Computed values

We ran r2SCAN meta-GGA on the In-doped Σ27(115)[1-10] STGB in fcc Cu (replacing the least crowded copper atom, one solute atom for every 1.00 nm²) (remark: this method missed its lab check) and found that its dopant or impurity segregation energy, bulk Cu substitutional site as zero (negative if trapped) is -0.66 eV.